Simulation summary

rev-vdW-DF2 gives Ge2Po2TeS in Pm (1 + 1 superlattice) a theoretical band gap of 0.0 eV.